Formula & Space group & Case & Theory & Remark & Result \\
\hline
AgZn2GaS4 & - & (100) surface slab, ~11 Å thick ({110} of the parent tetragonal lattice), outermost S replaced by O & GGA-PBEsol & - & electron affinity 4.75 eV \\
BaSrCrNbO6 & F-43m, #216 & - & PBEsol+U & not the ground state & calculated band gap 2.33 eV \\
Co3PtCu5 & Fmm2, #42 & - & EAM (force field) & - & shear modulus (Hill average) 58.86 GPa; Young's modulus (Hill average) 156.9 GPa; highest zone-centre vibration of the computed cell 264.2 cm⁻¹; energy of mixing from Co4Cu5 and Pt4Cu5 in the I4/mmm structure -11.31 meV/atom; Poisson's ratio (Hill average) 0.333; longitudinal speed of sound in a polycrystal 4.623 km/s \\
In8P3As4Sb & R3m, #160 & V_In⁰ (site 8 of 8), 48-atom host supercell & HSE06 & doubtful: the moment doesn't fit the electron count, so bands are partly filled on this k-mesh & calculated gap between filled and empty levels 0.000 eV; net spin moment of the cell 2 μB; largest spin moment on one atom 0.546 μB \\
AuAlSeS & Cm, #8 & - & PBEsol+D3(BJ) & - & formation energy -0.60 eV per atom \\
half-Heusler TaCoSn & F-43m & Hf substituting for Ta, 1 in 8 & r²SCAN & - & substitution energy -0.19 eV \\
MgZnSSe & Pm, #6 & - & GW (G0W0@r2SCAN) & - & calculated band gap 3.63 eV \\
MgHg2Te3 & Imm2 & (010) surface, 6.9 Å film & GGA-PBEsol & - & surface energy 0.19 J/m² \\
ScAu2Zn2Ga(11-20) & P-3m1, #164 & slab thickness = 6.7 Å & HSE06 & doubtful: it includes the strain energy of another functional's geometry & surface energy 0.98 J/m² \\
CuV2F12 & P-1 & sheet, 2 layers & BEEF-vdW & - & net magnetic moment 0.07 μB per atom \\
MgTe(100) & P4_2/mnm, #136 & slab thickness = 7.8 Å & HSEsol & - & ionization potential 6.45 eV \\
TiVMo6 & P4/mmm, #123 & Sn_V, substituted fraction x = 1/4 & MS1 & - & density of states within about 0.4 eV of the Fermi level 0.705 states/eV per atom \\
WO3 & Pbcm, #57 & N_O (site 1 of 3), substituted fraction x = 1/24 & r2SCAN+rVV10 & - & net spin moment of the cell 1 μB; largest spin moment on one atom 0.638 μB \\
Ti4InGa(100) & C2/m, #12 & slab thickness = 13.5 Å & LDA & - & density of states within about 0.2 eV of the Fermi level 1.423 states/eV per atom \\
Mg3ZnO4 & Pm & - & SevenNet-0 (machine-learned potential) & - & formation energy -2.36 eV per atom \\
MoVS3Se & Pm, #6 & freestanding sheet, 2 monolayers & HISS & - & calculated band gap 0.00 eV \\
MoCr4 & I4/m, #87 & V_Cr⁰, 25-atom host supercell & BEEF-vdW & doubtful: the average over energy may be far from the value at the Fermi level itself, and can even change the other way & density of states within about 0.4 eV of the Fermi level 0.844 states/eV per atom \\
La10Ag8ZnCu & I4/mmm, #139 & - & MACE-MPA-0 (machine-learned potential) & - & volume 27.6 Å³ per atom \\
SrSn2Se3 & P-3m1, #164 & As_Se (next to 6 Sn), substituted fraction x = 1/12 & GGA-PBEsol & - & substitution energy 1.29 eV \\
YZr3 & P6_3/mmc, #194 & - & r²SCAN & - & density of states within about 0.2 eV of the Fermi level 0.820 states/eV per atom \\
MoRh3Zn2 & P4/mmm & (110) surface, 4.0 Å film & HSE06 & doubtful: it includes the strain energy of another functional's geometry & surface energy 2.16 J/m² \\
V2MoMn & P4/mmm, #123 & Re_Mn, substituted fraction x = 1/8 & HSE06 & - & density of states within about 0.4 eV of the Fermi level 0.451 states/eV per atom \\
RhNi5In3Sn3 & Pmm2 & Ga substituting for Sn (next to 3 In, 4 Ni and 2 Rh), 1 in 6 & r²SCAN & - & lattice constant a 4.350 Å; lattice constant b 5.209 Å; lattice constant c 9.094 Å; mean distance from the doped site to its 9 nearest neighbours 2.746 Å; change in volume per atom -1.482 % \\
MgVO3 & Cmcm & Au substituting for V, 25% Au & RS-DDH & - & calculated widest gap near the Fermi level 3.673 eV; calculated gap between filled and empty levels 3.673 eV; net spin moment of the cell 2 μB; largest spin moment on one atom 0.997 μB \\